First-principles data

CeSb5 (C2/m)
functional: DFT-PBEsol
mean first-shell distance ⟨R⟩ for the Sb site: 3.138 Å

Na2SeCl2Br4 (I4/m)
functional: DFT-r2SCAN
cell volume per atom: 28 Å3/atom

SnZnSSe (P3m1), +3% biaxial strain in the (0001) plane
functional: rev-vdW-DF2
calculated Eg (direct): 0.465 eV

C6Al2Cl10N2S4 (P-1)
functional: r2SCAN+D3(BJ)
formation energy per atom: -0.7 eV atom⁻¹

Sn3Si2GeN8 (Cm), at 10 GPa
functional: DFT-HSE06
calculated Eg (direct): 2.661 eV
hole effective mass (harmonic mean over directions): 0.693 mₑ

AlInSrS4 (P4/nbm), in the SrGaAlS4 lattice
functional: r2SCAN+D3(BJ)-ATM
electron band mass: 0.31 mₑ

Rh4Sb4SeS3 (R3), +3% isotropic strain within the (0001) plane
functional: GLLB-SC
hole effective mass (harmonic mean over directions): 0.367 mₑ

Pb2Sn2SeTe3 (Cmmm)
functional: DFT-r2SCAN
calculated band-gap energy: 0.0 eV

Ba2SrTe3 (P-3m1), in the SrPb2Te3 lattice
functional: DFT-r2SCAN
hole effective mass (harmonic mean over directions): 0.356 mₑ

GaHg2PtGd4 (Pmmm), uniaxially strained by -0.75% along [010]
functional: DFT-r2SCAN
lowest optical phonon frequency at Γ (imaginary shown as negative): 12.98 cm-1

alpha-AuTi, +1% isotropic strain within the (001) plane
functional: BEEF-vdW
DOS within ~0.2 eV of EF: 0.550 states/eV per atom
avg. Fermi velocity vF: 3.810 10⁵ m/s
ΔE vs. the undeformed cell: 1.376 meV per atom
average in-plane stress (tensile positive): 1.451 GPa

Ta3SBr7 (Cm), uniaxially strained by -3% along [010]
functional: HSE12
calculated band-gap energy: 1.8 eV